Rb₂KFeF₅ (No. 113) by PBEsol => net magnetization 0.0 μB per atom
RbK2Au3Sb2 (R-3m) by r2SCAN+rVV10 => shear modulus μ 12.6 GPa, Young's modulus of elasticity 32.2 GPa
K5CuSb2 (R-3m) by HSEsol => calculated smallest valence-to-conduction band separation at the same k-point 1.60 eV, mass per unit volume 2.98 g/cm3
MnO(OH) (No. 43) by r2SCAN+U => highest magnetic moment on any atom 3.32 μB, magnetization 0.00 T, energy gain of the FM state over the most stable alternative spin configuration -40.4 meV per magnetic atom
Ba₂FeNbO₆ (No. 65) by r2SCAN+U => net magnetization 0.0 μB per atom
BaGdCuSe₃ (No. 63) by r2SCAN+rVV10 => mass per unit volume 6.38 g/cm3, decomposition energy (negative if stable) -64 meV atom⁻¹, cohesive energy per atom 4.96 eV per atom
B₄O₄F₄ (No. 139) by r2SCAN0 => net magnetization 0.0 μB per atom
B₄O₅F₂ (No. 62) by DD-r2SCANH => lowest direct band-to-band transition energy minus band gap in DD-r2SCANH 0.23 eV
Ag₃SeF (No. 146) by r2SCAN => formation enthalpy -0.5 eV per atom
ZnBe₂N₂ (No. 186) by HSE06 => net magnetization 0.0 μB per atom
Ba₂(BO₃)(NO₃) (No. 31) by r2SCAN => calculated E_g 1.1 eV
Na₂TiO₃ (No. 9) by r2SCAN => volume 15 A^3/atom